Q: What does optB88-vdW on rev-vdW-DF2 geometries give for an ordered monolayer of the thiol C11H22S (R-SH → RS* + H*, R = undec-10-enyl, H* on a surface anion) on bare Cu2O(111) (remark: not checked against measurements; a non-stoichiometric surface may be more stable; a small difference, which magnifies errors; at one density or more, the molecules pull a cation off the surface, and may etch it; at one density or more, includes a rearrangement of the surface)?
A: The ΔE per added molecule (3.23 → 4.84 molecules/nm², ΔE < 0 favorable) is -2.8 eV.

Task: estimate the binary-encounter-Bethe (BEB) theory on Hartree-Fock orbitals with an ωB97M-V threshold result for gaseous ZrCp2Me (name: bis(cyclopentadienyl)(methyl)zirconium) (remark: not checked against measurements; Hartree-Fock's electronic state may differ from DFT's).
Answer: total ionization cross section at an incident electron energy of 50 eV 28.5 Å², total ionization cross section at an incident electron energy of 70 eV 29.8 Å², total ionization cross section at an incident electron energy of 100 eV 28.7 Å², total ionization cross section at an incident electron energy of 200 eV 22.6 Å², total ionization cross section at an incident electron energy of 500 eV 13.1 Å² and total ionization cross section at an incident electron energy of 1000 eV 7.94 Å²

Task: estimate the HSE06 on r2SCAN+rVV10 geometries result for monoclinic (P21/c) ZrO₂ with Al on 6.25% of cation sites and F on 3.12% of anion sites (fully relaxed Zr₃₀Al₂O₆₂F₂ supercell, one special quasi-random structure) (remark: not checked against measurements).
Answer: calculated band gap Eg (counting any defect levels) 5.2 eV

Q: What does G0W0 from r2SCAN + r2SCAN relaxation energies give for a Ti-on-La substitution in hexagonal La₂O₃ (No. 164) (remark: less sure for a partly filled d or f shell; r2SCAN misplaces the host's 4f levels; a charge may not be stable; the host's gap may be too narrow; not converged with the cell's size; not checked against measurements)?
A: The acceptor ionization energy (0/1-) is 4.71 eV and the (1-/2-) thermodynamic transition level above the valence band edge is 5.21 eV.

Q: What does r2SCAN+rVV10 give for the reaction Si-O + NH3 → Si-NH2 + H-O of one molecule with one Si-O bond in amorphous organosilica (SiCOH) with a quarter of its siloxane linkages replaced by Si-CH₂-Si (represented by Si₃₂C₁₆O₄₈H₃₂) (site selected as typical, Si–O distance 1.62 Å, first shell of 4 O for the attacked Si and 2 Si for the leaving O, Si–O–Si = 136°) (remark: this method missed its lab check on reaction energies; the glass is a bond-switching model)?
A: The free energy change of the reaction at 25 °C with every gaseous species at 1 bar is 1.73 eV, the free energy change of the reaction at 400 °C with every gaseous species at 1 bar is 2.34 eV and the free energy change of the reaction at 900 °C with every gaseous species at 1 bar is 3.10 eV.

Q: What does r2SCAN give for wurtzite-type GaN with yttrium substituted on 33.3% of the cation sites ((0001) film, 0% biaxial strain, Ga₃₂Y₁₆N₄₈ SQS cell, homogeneous polarization switching via the h-BN-like structure)?
A: The Ps along c (ΔP/2) is 106.0 μC cm⁻².

Task: estimate the HSE06 result for a Sb-on-S substitution in cubic CdS (No. 216) (each chemical potential set to the energy per atom of the pure element) (remark: an unsure finite-size correction; not checked against measurements).
Answer: formation energy in the +5 charge state with the Fermi level at the valence band maximum 1.01 eV

Task: estimate the PBEsol on r2SCAN+rVV10 geometries result for a short-circuited Re(0001)/wurtzite GaN(0001)/Re(0001) capacitor (8 cation planes thick, hcp Re strained to fit the film, abrupt single-domain model) (remark: the same calculation in HSE06 missed its lab check; a band edge may be pinned at the Fermi level; in GaN, electron barriers came out too high and hole barriers too low).
Answer: Schottky barrier for electrons ΦBn (P away from the contact) 0.10 eV, electron SBH at the interface on the head side of the polarization vector 0.97 eV, depth of the valence-band maximum below the electrode Fermi level (P away from the interface) 1.79 eV and Φp (P pointing toward the interface) 0.92 eV